Simulation summary

Compound & System & Functional & Remark & Transition level above valence band of amorphous ZrO2 (0/-1) [eV] \\
\hline
missing O atom with H added, near the boundary of amorphous ZrO2 on amorphous Al2O3 & a-Al2O3 side of interface 1, d = 5.2 Å & r2SCAN & one site in one model; a metastable level in HSE06; includes a wider rearrangement of the stack; its depth differs with its charge; the same calculation in HSE06 missed its lab check & 3.38 \\